Q: What does optB86b-vdW give for the neutral point defect Al_i in Al2 As3 In2 P1 (Amm2) (32-atom cell, from the pure elements) (remark: doubtful: it includes the strain energy of another functional's geometry)?
A: The defect formation energy is 3.2 eV.

Q: What does r2SCAN+SOC give for the neutral point defect Al_Hf in Al3 Au2 Cu1 Hf3 (P31m) (27-atom cell, from the pure elements) (remark: doubtful: it includes the strain energy of another functional's geometry)?
A: The defect formation energy is 1.1 eV.

Task: estimate the PBEsol result for the neutral point defect Zn_Ti (14-fold site) in N2 Ti4 Zn1 (Cmcm) (42-atom cell, from the pure elements).
Answer: defect formation energy 2.1 eV

Task: estimate the PBEsol result for the neutral point defect Tl_i in Ag1 S1 Tl1 (Pnma) (24-atom cell, from the pure elements).
Answer: defect formation energy 1.3 eV

Task: estimate the PBEsol result for a neutral Pt vacancy in CoPtF6 (P-31c) (48-atom cell, from the pure elements).
Answer: defect formation energy 1.3 eV

Q: What does r²SCAN give for the neutral point defect V_Sc in Ga5 Hf1 Sc2 (I4mm) (64-atom cell, from the pure elements) (remark: doubtful)?
A: The defect formation energy is 2.4 eV.

Task: estimate the MACE-MPA-0+D3(BJ) (machine-learned potential) result for the neutral point defect B_Al in Al1 B1 N2 (R3m) (64-atom cell, from the pure elements).
Answer: defect formation energy 0.0 eV

Task: estimate the PBEsol result for the neutral point defect Co_Mn (site 3 of 3) in Co3 Mn5 (Cmmm) (32-atom cell, Mn-rich) (remark: doubtful: the cells may be in different spin or electronic states, so their differences needn't come from the stated change).
Answer: defect formation energy -1.1 eV